First-principles data

In2BP3 (I-4m2), +1.5% uniaxial strain along [001] | SOGGA (remark: doubtful: the gap is so narrow that the bands may be crossed or inverted) | computed E_gap 0.13 eV
monoclinic AlGaP2O8 (C2) | PBE0 | lowest Γ-point phonon frequency excluding acoustic modes (imaginary reported as negative) 41.08 1/cm